Simulation summary

Formula, Space group, Case, Functional, Remark, Result
trigonal La2GeI2, P-3m1, "freestanding sheet, 3 layers", HISS, -, mean electron effective mass 0.28 m_e
tetragonal InPt9Ta2, P4/mmm, "neutral Pt vacancy defect (site 2 of 4), 24-atom cell", r2SCAN+SOC, -, density of states within about 0.4 eV of the Fermi level 0.506 states/eV per atom
scheelite-type BiLiF4, -, "(001) slab, 11.2 Å film", r2SCAN+D3(BJ)-ATM, -, ionization energy 8.09 eV
monoclinic Nb2TaV2C5, C2/m, -, DFT (PBEsol), -, density of states within about 0.4 eV of the Fermi level 0.411 states/eV per atom
B8C4Se3S, C2, -, DFT (PBEsol), -, volume 9.5 Å³/atom
orthorhombic Pd3Sb2, Ibam, "(010) slab, 16.3 Å film", r2SCAN+rVV10, -, surface energy 0.83 J/m2
monoclinic Ga3In3AsP5, Pm, -, r2SCAN meta-GGA, -, theoretical band gap 1.35 eV
monoclinic CoCaBaN2, C2/m, -, r2SCAN meta-GGA, -, mean distance from Co to its 3 nearest neighbours 1.845 Å
Zr6PtSb2, P31m, "In substituting for Sb, 1 in 12", r2SCAN+SOC, -, substitution energy 1.43 eV
FeLiCs2Cl6, -, "(110) slab, about 14 Å thick, with F for the outermost Cl", DFT (PBEsol), -, mean distance to the nearest neighbour 2.490 Å; height between the outermost atoms 12.88 Å; distance from a replaced site to the nearest atom of the rest of the film 1.839 Å
tetragonal NiIr2Zr, P4/mmm, -, PET-OMat-S (machine-learned potential), -, bulk modulus 238 GPa
hexagonal Ta2CN, P-6m2, "neutral C-on-N antisite, 32-atom cell, from the pure elements", HSE06 hybrid DFT, doubtful: it includes the strain energy of another functional's geometry, formation energy 2.03 eV